Computed values

* H-terminated Si(100)-(2×1) (one H per dimer atom), etch step (*Si)2(*SiH)Si(CH3) + HF(g) → (*Si)2SiF(CH3) + *SiH2 (HF breaking the Si-Si dimer bond), cell area 1.18 nm²: rev-vdW-DF2//r2SCAN+rVV10 (remark: not checked against measurements) E_ads of the reactant (negative if bound) -0.17 eV, ΔE (separated reactants → product) -1.06 eV